DFT results

crystal & space group & system & theory & remark & result \\
\hline
rutile MgF$_2$ & P4$_2$/mnm & Cl$_{i}$ & DD-RSH-CAM & a lower state may be missing; the guest may have taken a host atom's site; the carriers may be the host's own; a charge may not be stable; the host's gap may be too wide; this method missed its lab check & E(+3/+2) - E$_{VBM}$ 3.66 eV; E$_{CBM}$ - E(+3/+2) 10.55 eV; E(+2/+1) - E$_{VBM}$ 3.97 eV; E$_{CBM}$ - E(+2/+1) 10.24 eV \\
gas-phase dissociative electron attachment e⁻ + PGMEA → CH3OCH2CH(O)CH3⁻ + CH3CO & - & parent molecule: 1-methoxy-2-propyl acetate & PBE0-D3(BJ)//ωB97X-D3(BJ) & not checked against measurements & thermochemical threshold E$_{th}$(0 K) 2.31 eV \\
gaseous Ru(C4H6)(CO)3 & - & name: (butadiene)tricarbonylruthenium & ωB97X-D3(BJ) & - & Hirshfeld charge on Ru 0.29 e; Hirshfeld charge on the butadiene ligand -0.15 e; Hirshfeld group charge per coordinated carbonyl -0.05 e \\
zincite (ZnO) & - & Sb$_{Zn}$, charge +2, spin 1/2, about C3v symmetry, nucleus: O with 1 Sb at 1.99 Å and 3 Zn at 2.09 Å, 1.99 Å from the atom with the most spin & r2SCAN on HSE06 geometries & this charge is never the stable one; in a test radical the isotropic part was over 25% off the all-electron value & isotropic ¹⁷O HFCC -107 MHz; uniaxial hyperfine constant b of the oxygen-17 nucleus (A∥ = a + 2b) -18.5 MHz \\